At the DFT (r2SCAN) level, interstitial O in Ta3W (Immm) shows a binding energy of one added O atom of 3.40 eV, a volume that one added O atom takes up of 6.2 Å³ and a change of the cell's net moment with one O atom added of 0.00 μB.